First-principles data

r²SCAN run on FeMn6Ru [R-3m, #166] finished: formation energy = -0.01 eV/atom
r2SCAN+rVV10 run on Ca2CuO3 [Immm] finished: net magnetic moment = 0.00 μB/atom
HSE run on CdCs2S2 [Ibam, #72] finished: calculated band gap = 3.30 eV
r²SCAN run on RbTbTe3Zn [Cmcm, #63] finished: density = 5.45 g/cm³, energy above competing phases = -2 meV/atom
r2SCAN+rVV10 run on hexagonal perovskite BaNiO3 finished: density = 6.24 g/cm³, cohesive energy = 5.16 eV/atom
GGA-PBE run on LaMgOsSi2 [P4/nmm, #129] finished: volume = 20.1 Å³/atom
GGA-PBE run on La3EuSb2Te3 [P63/mcm] finished: volume = 30.8 Å³/atom
r2SCAN+U run on FeNb2O6 [P1, #1], element: Li finished: mean binding energy of Li in the voids = 1.81 eV per atom, mean voltage on filling with Li = 1.81 V, swelling on filling with Li = -1.9 %, energy above rivals once filled with Li = 95 meV per atom, largest strain on filling it with Li = 1.7 %
an optimally tuned hybrid with spin-orbit coupling run on CdK2S4Si [I-42m, #121] finished: calculated band gap = 5.15 eV
HSE run on HLuS2 [P21/m, #11] finished: calculated band gap = 2.82 eV
r²SCAN run on Li2N3Na [P2/m, #10] finished: net magnetic moment = 0.00 μB/atom
r²SCAN run on Sc2NiRh [Fm-3m] finished: bulk modulus = 132 GPa
r²SCAN run on EuPdAl2 [Cmcm] finished: density = 6.16 g/cm³, energy above competing phases = -9 meV/atom, cohesive energy = 4.07 eV/atom, states at Fermi level = 0.67 per eV per atom
r2SCAN+rVV10 run on BiCaClO2 [P21/m, #11], (001) slab finished: surface energy = 0.45 J/m2
vdW-DF3-opt2 run on As2SSe2 [Cm, #8] finished: net magnetic moment = 0.00 μB/atom
HSE run on Al2BaBe2HfO8 [P-3, #147] finished: calculated band gap = 6.10 eV